Computed values

| Crystal | Space group | Method | Result | expt. |
|---|---|---|---|---|
| Be4P2S | P42/nmc | r2SCAN+rVV10 | mass per unit volume 2.29 g cm⁻³; formation energy ΔE_cp relative to the most competing phases 12 meV per atom; cohesive energy E_c 4.25 eV/atom | - |
| Cu3Nb2N3S | Amm2 | r2SCAN+rVV10 | mass per unit volume 7.31 g cm⁻³; formation energy ΔE_cp relative to the most competing phases 239 meV per atom; cohesive energy E_c 5.33 eV/atom; electronic DOS g(E_F) 0.32 per eV per atom | - |
| Sr2TeO5 | Pnma | r²SCAN | mass per unit volume 5.36 g cm⁻³; formation energy ΔE_cp relative to the most competing phases 3 meV per atom; cohesive energy E_c 4.84 eV/atom | - |
| SrPb3OSe3 | P4/mmm | r2SCAN+rVV10 | mass per unit volume 7.43 g cm⁻³; formation energy ΔE_cp relative to the most competing phases 256 meV per atom; cohesive energy E_c 3.78 eV/atom; electronic DOS g(E_F) 0.00 per eV per atom | - |
| FeNi3Sn4 | P-3m1 | r²SCAN | mass per unit volume 8.36 g cm⁻³; cohesive energy E_c 4.03 eV/atom; electronic DOS g(E_F) 0.479 per eV per atom | - |
| La6O8(O2) | C2/m | r²SCAN | mass per unit volume 6.42 g cm⁻³; cohesive energy E_c 6.73 eV/atom | - |
| α-Mn2SiO4 | - | r2SCAN+U | mass per unit volume 4.12 g cm⁻³; formation energy ΔE_cp relative to the most competing phases -30 meV per atom | density 4.128 g/cm³ (olivine, 298 K, X-ray) |
| Li2Ni5MnO8 | P4122 | r2SCAN+U | mass per unit volume 5.72 g cm⁻³; formation energy ΔE_cp relative to the most competing phases 32 meV per atom | - |